Computed values

Task: estimate the MACE-MPA-0 (machine-learned potential) result for Na<sub>2</sub>CdSiO<sub>4</sub> in C222<sub>1</sub>, #20.
Answer: lowest optical phonon at the zone centre (negative if imaginary) 46.20 cm⁻¹

Q: What does PET-OMAD-S+D3(BJ) (machine-learned potential) give for Sb<sub>4</sub>S<sub>3</sub>Se<sub>3</sub> in P2/m, #10?
A: The lowest optical phonon at the zone centre (negative if imaginary) is 46.06 cm⁻¹.

Q: What does SevenNet-0 (machine-learned potential) give for calcium zirconium oxide in P4mm, #99?
A: The lowest optical phonon at the zone centre (negative if imaginary) is 77.41 cm⁻¹.

Q: What does MACE-MPA-0 (machine-learned potential) give for tetragonal La<sub>2</sub>CoO<sub>4</sub> in I4/mmm, #139?
A: The lowest optical phonon at the zone centre (negative if imaginary) is 44.34 cm⁻¹.

Q: What does r2SCAN+D3(BJ)-ATM give for Al<sub>2</sub>NP in R3m, #160 (uniaxial strain ε = -0.8% along [1-100])?
A: The lowest optical phonon at the zone centre (negative if imaginary) is 160.2 cm⁻¹.

Task: estimate the DFT (LDA) result for Al<sub>4</sub>PAs<sub>3</sub> in P3m1, #156.
Answer: lowest optical phonon at the zone centre (negative if imaginary) 59.99 cm⁻¹

Task: estimate the PET-OMAD-S (machine-learned potential) result for W<sub>3</sub>GeSi<sub>5</sub> in Cm, #8.
Answer: lowest optical phonon at the zone centre (negative if imaginary) 152.9 cm⁻¹

Q: What does DFT-PBEsol give for 2H-aluminium phosphide?
A: The lowest optical phonon at the zone centre (negative if imaginary) is 98.70 cm⁻¹.

Task: estimate the PET-MAD-S 1.6 (machine-learned potential) result for HfTiNb2N4 in Pmm2.
Answer: lowest optical phonon at the zone centre (negative if imaginary) -115.7 cm⁻¹

Task: estimate the PET-OMat-S (machine-learned potential) result for K<sub>2</sub>PbCuBr<sub>6</sub> in Fm-3m, #225.
Answer: lowest optical phonon at the zone centre (negative if imaginary) -37.43 cm⁻¹

Task: estimate the MACE-MPA-0 (machine-learned potential) result for RuNiGe<sub>4</sub> in R-3m, #166.
Answer: lowest optical phonon at the zone centre (negative if imaginary) 54.53 cm⁻¹

Task: estimate the GFN1-xTB (tight binding) result for wurtzite indium(III) arsenide in P6<sub>3</sub>mc, #186 (biaxially strained by +2% in the (0001) plane, cell otherwise fixed).
Answer: lowest optical phonon at the zone centre (negative if imaginary) 24.65 cm⁻¹